Computed values

the lanthanum rhodium iridium nitride La6RhIr2N (R3, No. 146) was studied in r²SCAN, where its states at the Fermi level per eV per atom of its element (La 5d) equals 0.38, its states at the Fermi level per eV per atom of its element (La 4f) equals 0.034, its states at the Fermi level per eV per atom of its element (Rh 4d) equals 0.098, its states at the Fermi level per eV per atom of its element (Ir 5d) equals 0.10 and its states at the Fermi level per eV per atom of its element (N 2p) equals 0.052.
Within r2SCAN+rVV10, the rubidium magnesium uranium selenide Rb2MgU2Se6 (C2/m, No. 12) is found to have a magnetisation of 0.13 T and a spin polarisation at Fermi level of 100 %.